r2SCAN ΔSCF gives the F_{i}–P_{Si} complex in zincblende Si0.5Ge0.5 (F-43m) (an ordered alloy, charge 0, atom: P with 4 Ge at 2.37 to 2.45 Å and 1 F at 2.57 Å, part of the defect) (remark: such values missed their lab check, which had only other elements; one k-point can split like atoms by about 0.3 eV) a P 2p XPS chemical shift vs. P on the Ge site (q = +1) of -0.66 eV, an initial-state contribution to the P 2p core-level shift relative to substitutional P on the Ge site in charge state +1 of -0.46 eV and a final-state contribution to the P 2p core-level shift relative to P on the Ge site in charge state +1 of -0.20 eV.
PBEsol ΔSCF on r2SCAN geometries predicts that a P_{Ga} center in zincblende GaP (F-43m) (charge +2, atom: P with 4 P at 2.24 Å, part of the defect) (remark: such values missed their lab check, which had only other elements; less sure, as charge may have moved towards the hole) has a P 2p binding energy shift with respect to the pristine bulk of 3.25 eV.
r2SCAN ΔSCF predicts that the P_{Si}–B_{Si} complex in sinoite (Si2N2O) (charge 0, atom: P with 1 O at 1.48 Å and 3 N at 1.68 Å, part of the defect) (remark: such values missed their lab check, which had only other elements) has a P 2p XPS chemical shift vs. P on the Si site (q = +1) of -1.90 eV, an initial-state contribution to the P 2p core-level shift relative to substitutional P on the Si site in charge state +1 of -1.97 eV and a final-state contribution to the P 2p core-level shift relative to P on the Si site in charge state +1 of 0.07 eV.
HSE06 ΔSCF on r2SCAN geometries predicts that P on N's site next to interstitial F in wurtzite GaN (P63mc) (charge -1, atom: P with 4 Ga at 2.15 to 2.25 Å and 1 F at 2.37 Å, part of the defect) (remark: such values missed their lab check, which had only other elements) has a P 2p XPS chemical shift vs. P on the Ga site (q = +2) of -6.89 eV.